DFT results

Crystal, Space group, Theory, E − E(I41md ordering) [meV atom⁻¹]
IrAlO4, Cmmm, RPA@r2SCAN, 43.91